the reaction CH3CH* → CH2CH* + H* on Ru(10-15) by optB88-vdW//rev-vdW-DF2 (remark: the same calculation in rev-vdW-DF2 missed its lab check) → activation energy from the adsorbed reactant 0.34 eV